Simulation summary

According to PBEsol on r2SCAN+rVV10 geometries, a free-standing (110) film of 6 cation layers cut from tetragonal (P42/nmc) HfO2 (indexed on a 3.6 × 3.6 × 5.2 Å cell, with 2 H2O taken up on each face per 26 Å² cell) (remark: the same calculation in r2SCAN+rVV10 missed its lab check; it may have no barrier to the lower form; the bare film was held to its symmetry; only metastable) has a ΔE_ads per H2O vs. the bare slab (exothermic if negative) of -1.828 eV. According to one-shot HSE06 on r2SCAN+rVV10 orbitals and geometries, a Pca2_1 Hf0.5Zr0.5O2 (001) slab in vacuum (12 cation layers) (polar direction c, Hf/Zr/Hf/Zr plane sequence, 1×2 slab cell, O²⁻ addition (positive face) and removal (negative face), 1 of each per 53 Å² cell) (remark: not checked against measurements; rough, as the bare film leaves this phase) has an energy change ΔE on adding charges to the faces of the bare film, per pair (negative if exothermic) of 1.977 eV.